Calculated properties

BaSrHf2O6 in P4/mmm, +2% biaxial strain in the (001) plane
functional: PET-OMat-S+D3(BJ) (machine-learned potential)
energy relative to the unstrained structure: 12.81 meV per atom
mean in-plane normal stress in the tension-positive convention: 6.855 GPa

BaPt2S3 in P41212, +1.6% biaxial strain in the (001) plane, other dimensions held
functional: DFT-PBE
energy relative to the unstrained structure: 4.569 meV per atom
mean in-plane normal stress in the tension-positive convention: 1.994 GPa

Ni$_5$PtGe$_2$Si$_4$ in No. 6, +3% biaxial strain in the (010) plane
functional: DFT-PBEsol
remark: doubtful
energy relative to the unstrained structure: 9.915 meV per atom

cubic CsPbF3 in Pm-3m, -1.5% biaxial strain in the (001) plane
functional: DFT-PBEsol
energy relative to the unstrained structure: 2.884 meV per atom
mean in-plane normal stress in the tension-positive convention: -1.843 GPa

InAlN2 in P3m1, -1% biaxial strain in the (0001) plane
functional: DFT-PBE
energy relative to the unstrained structure: 2.625 meV per atom
mean in-plane normal stress in the tension-positive convention: -3.146 GPa

perovskite VSrO$_3$, +1% biaxial strain in the (111) plane
functional: SevenNet-0 (machine-learned potential)
energy relative to the unstrained structure: 1.745 meV per atom
mean in-plane normal stress in the tension-positive convention: 2.332 GPa

ScMgS$_2$I in No. 119, +0.75% biaxial strain in the (001) plane
functional: BLYP
energy relative to the unstrained structure: 0.439 meV per atom
mean in-plane normal stress in the tension-positive convention: 0.369 GPa

CoRu$_5$Mo$_2$ in No. 38, +1% biaxial strain in the (010) plane
functional: MACE-MPA-0 (machine-learned potential)
energy relative to the unstrained structure: 4.801 meV per atom
mean in-plane normal stress in the tension-positive convention: 5.412 GPa

Ta$_3$HfC$_4$ in No. 12, +1% biaxial strain in the (100) plane
functional: PET-OMat-S (machine-learned potential)
energy relative to the unstrained structure: 3.911 meV per atom
mean in-plane normal stress in the tension-positive convention: 5.317 GPa

high quartz (silicon(IV) oxide), +2.25% shear strain between [1-100] and [11-20]
functional: rigid-ion Morse (force field)
energy relative to the unstrained structure: 1.266 meV per atom
tangential stress: 1.298 GPa

GaInN$_2$ in No. 156, +2% biaxial strain in the (10-10) plane, other dimensions held
functional: DFT (LDA)
energy relative to the unstrained structure: 12.63 meV per atom
mean in-plane normal stress in the tension-positive convention: 7.468 GPa

CdTeMoO6 in P-421m, +1.2% biaxial strain in the (001) plane
functional: PET-OMat-S+D3(BJ) (machine-learned potential)
energy relative to the unstrained structure: 2.117 meV per atom
mean in-plane normal stress in the tension-positive convention: 1.956 GPa

TaZrSi$_2$ in No. 11, -0.8% uniaxial strain along [001]
functional: PET-OMAD-S (machine-learned potential)
energy relative to the unstrained structure: 0.698 meV per atom
uniaxial stress σ (positive in tension): -1.762 GPa

TiHfSr$_2$O$_6$ in No. 87, -1.5% biaxial strain in the (001) plane, other dimensions held
functional: SevenNet-l3i5+D3(BJ) (machine-learned potential)
energy relative to the unstrained structure: 6.714 meV per atom
mean in-plane normal stress in the tension-positive convention: -5.711 GPa

TiZrSi$_2$ in No. 26, +1% uniaxial strain along [001]
functional: PET-OMat-S (machine-learned potential)
energy relative to the unstrained structure: 0.806 meV per atom
uniaxial stress σ (positive in tension): 1.534 GPa

Ge$_3$SiO$_8$ in No. 65, +1.5% biaxial strain in the (001) plane, other dimensions held
functional: PET-OMAD-S (machine-learned potential)
energy relative to the unstrained structure: 5.737 meV per atom
mean in-plane normal stress in the tension-positive convention: 6.499 GPa